Compound	Symmetry	System	Method	γ_surf [J/m2]	experimental value
Cu(001) surface	Fm-3m	5.4 Å film	LDA	1.97	Cu (Fm-3m): mean surface energy 1.65 J/m² (solid-vapour)